Calculated properties

Formula & Symmetry & Case & Theory & Remark & Result \\
\hline
bare cubic TaN(100), distorted & - & Si atom (in C3H10NSi; bonded to N and 3 C) of reacted SiMe3(NHSiMe3) (split into C3H10NSi (on Ta) and C3H9Si (on Ta)), coverage 0.65 per nm² & r²SCAN+rVV10 & the thin slab distorts; the surface is metastable, as it has a lower form; other products may be lower & r(Si-N) 1.72 angstrom; Si-C bond length (min) 1.87 angstrom; longest Si–C bond length 1.89 angstrom; height above the topmost non-hydrogen atom of the adsorbate-free surface 2.7 angstrom \\
zinc-blende AlAs & F-43m & C on As's site next to a vacancy of As, in its lowest form at each charge & DD-r²SCAN & the pair may not be bound; not checked against measurements & lowest principal elastic dipole moment at charge -2 and E$_{F}$ = E$_{v}$ (positive sign: defect expands the lattice) -29.3 eV; middle of the three eigenvalues of the elastic dipole P, charge state q = -2, Fermi level pinned at the VBM, P > 0 for expansion -27.7 eV; largest eigenvalue of the defect force-dipole tensor at charge -2, with the Fermi level at the valence band edge (positive when the defect expands the lattice) -13.8 eV \\
monoclinic HfO$_{2}$ & - & pair made of N at the O position and Sn at the Hf position (N$_\text{O}$–Sn$_\text{Hf}$), charge -1, on the O site with 4 Hf at 2.14 to 2.25 Å, atom: Hf with 6 O at 2.06 to 2.26 Å and 1 N at 2.19 Å, 2.2 Å from the defect & r²SCAN ΔSCF & such values missed their lab check, which had only other elements; the frozen core may make Hf's shifts 10 to 20% too large & binding-energy shift of the Hf 4f photoemission peak from its position in the defect-free material -0.64 eV; initial-state contribution to the Hf 4f core-level shift relative to the perfect crystal -0.55 eV; screening contribution to the Hf 4f binding-energy shift with respect to the pristine crystal -0.09 eV \\
the reaction HCOOH* → HCO* + OH* on Ru(10-15) & - & - & harmonic transition-state theory on optB88-vdW//rev-vdW-DF2 & the same calculation in rev-vdW-DF2 missed its lab check on barriers & log10(k$_{f}$/s⁻¹) at 200 °C 9.5; log10(k$_{f}$/s⁻¹) at 300 °C 10.2; log10(k$_{f}$/s⁻¹) at 400 °C 10.7; log10 of the site-normalized backward rate constant in s⁻¹ at unit coverages, 300 °C 0.8; log10 of the reactive sticking probability at 300 °C 0.0 \\
pair of neutral Nb and Pd atoms in vacuum & - & lowest-energy state found, with respect to the isolated atoms & scalar-relativistic MP2 & not checked against measurements & pair potential V(r) at r = 0.45 Å 3743.6 eV; pair potential V(r) at r = 0.5 Å 2726.0 eV; pair potential V(r) at r = 0.7 Å 923.4 eV; pair potential V(r) at r = 0.8 Å 541.8 eV; pair potential V(r) at r = 0.9 Å 318.5 eV; pair potential V(r) at r = 1 Å 191.0 eV \\
perovskite compound PbTiO$_{3}$ & - & (001) film, +1% biaxial epitaxial strain, Amm2, a$_{pc}$ ≤ b$_{pc}$ & DFT (LDA) & not checked against measurements & a 3.962 angstrom; unit-cell edge length b 3.962 angstrom; cell length c 3.843 angstrom; unit-cell volume per formula unit (V/Z) 60.32 Å³; average cation–anion–cation bond angle between linked octahedra 167.7 degrees \\
diamond cubic Si & Fd-3m & Pd on Si's site next to interstitial H, charge -1 & DFT-r2SCAN & such values missed their lab check; the ground state's spin is unsure; one k-point can split like atoms by about 0.3 eV; the frozen core may make Si's shifts 10 to 20% too large & initial-state Si 2p core-level binding-energy shift relative to the perfect crystal (single atom 2.1 Å from the defect center, lower value of the 2 inequivalent sites at that distance) -0.66 eV; initial-state chemical shift of the silicon 2p binding energy, referenced to the perfect lattice, for the atom with the higher value of 2 distinct kinds lying 2.1 Å from the centre of the defect -0.46 eV; initial-state Si 2p BE shift vs. pristine bulk (one atom, 2.6 Å from defect center) 0.07 eV; initial-state Si 2p BE shift vs. pristine bulk (one atom, 3.1 Å from defect center) -0.60 eV; initial-state Si 2p core-level shift (CLS) in binding energy vs. pristine bulk, mean over 2 atoms 3.2 Å from the defect centre -0.41 eV; initial-state Si 2p BE shift vs. pristine bulk (one atom, 3.4 Å from defect center) -0.19 eV \\
WO$_{2}$Cl$_{2}$ & Pmc2$_{1}$, No. 26 & - & rev-vdW-DF2 & not checked against measurements; has imaginary modes & enthalpy of formation (from solid W and O₂ gas and Cl₂ gas) -1.74 eV/atom \\